Formula; Symmetry; System; Method; Remark; Result
Pd12 Sn3 Ti1; P4/mmm; neutral Pd vacancy (V_Pd) (site 5 of 5), 32-atom cell; r2SCAN+D3(BJ)-ATM; -; density of states within about 0.4 eV of the Fermi level 0.303 states/eV per atom
CuRu2PtZn; C2/c; -; DFT (r2SCAN); -; energy of formation 0.06 eV per atom
Li2 Se4 Sn1 Zn1; Pc; Te substitutional on Se (Te_Se) (site 2 of 4), 1 in 16; DFT (LDA); doubtful: it includes the strain energy of another functional's geometry; substitution energy 0.68 eV
Hf6CN2; P-31m; -; PET-OMAD-S (machine-learned potential); -; energy of formation -1.17 eV per atom
CePdGa6; P4/mmm; Ge substituting for Ga (next to 5 Ga), 1 in 24; DFT-PBEsol; -; largest spin moment on one atom 0.407 μB
Cu2 Ir1 Mg3; P-3m1; Fe substitutional on Cu (Fe_Cu) (site 3 of 3), 1 in 12; DFT (r2SCAN); doubtful; density of states within about 0.4 eV of the Fermi level 0.345 states/eV per atom
Zr3Pd2Zn7; C2/m; neutral Zr vacancy (15-fold site), 36-atom cell; DFT-PBEsol; -; density of states within about 0.4 eV of the Fermi level 0.707 states/eV per atom
Co4 Fe1 Ga3; R-3m; -; DFT-PBEsol; -; "lattice constant a 3.994 Å; lattice constant c 19.67 Å"
Cu12 Ni1 Pt3; Im-3m; -; PET-OMat-S (machine-learned potential); -; "transverse speed of sound in a polycrystal 2.219 km/s; elastic Debye temperature 319.4 K"
Cd2 Eu1 Sb2; P-3m1; (0001) surface plane, 14.9 Å film; PBEsol+SOC; -; work function 3.77 eV
Pd1 Pt4 Zn5; P4/mmm; -; HISS; -; density of states within about 0.2 eV of the Fermi level 0.176 states/eV per atom
Pb2HgSnTe3Se; Pm; -; r2SCAN-L; doubtful: it includes the strain energy of another functional's geometry; energy of formation -0.35 eV per atom
Mo6 Nb2 W3; C2/m; (100) surface plane, 14.2 Å film; DFT (r2SCAN); -; work function 3.95 eV
Ru6 Ta5 Zr1; P2/m; -; DFT-PBEsol; without LO-TO splitting; top optical phonon 263 cm⁻¹
Co5 Ni1 S8; F-43m; Au substitutional on Ni (Au_Ni), 1 in 4; DFT-PBEsol; -; substitution energy 1.34 eV
Rh3 Sn4; C2/m; -; DFT (r2SCAN); -; energy of formation -0.41 eV per atom
Pt4Cu5Ge; P-1; (100) surface, 8.5 Å film; DFT (LDA); doubtful: it includes the strain energy of another functional's geometry; surface energy 2.37 J/m²
Zr2TiN2; C2/m; (010) surface, 9.2 Å film; r2SCAN+SOC; -; work function 3.37 eV
chalcopyrite CuGaSe2; I-42d; Fe substituting for Ga, 1 in 8; PET-OMat-S+D3(BJ) (machine-learned potential); -; substitution energy 1.05 eV
As1 Cu3 S4; P-43m; Ti substitutional on Cu (Ti_Cu), 1 in 12; DFT-PBEsol; doubtful: the average over energy may be far from the value at the Fermi level itself, and can even change the other way; density of states within about 0.4 eV of the Fermi level 0.374 states/eV per atom
TiRuCoGe; F-43m; (110) surface, 8.4 Å film; DFT (r2SCAN); doubtful: it includes the strain energy of another functional's geometry; surface energy 1.96 J/m²
Al3 Zn2; P-3m1; -; DFT (LDA); -; density of states within about 0.4 eV of the Fermi level 0.361 states/eV per atom
Sb8 Se3; C2/m; Te substitutional on Se (Te_Se) (3-fold site), 1 in 9; DFT (LDA); doubtful: it includes the strain energy of another functional's geometry; substitution energy 0.25 eV
Al1 As2 Zr6; -; (10-10) surface slab, about 13 Å thick (on the ordered crystal's own axes); optB88-vdW; -; work function 3.75 eV